Simulation summary

| compound | functional | computed bandgap [eV] |
|---|---|---|
| brannerite-type magnesium metavanadate | HSE | 4.16 |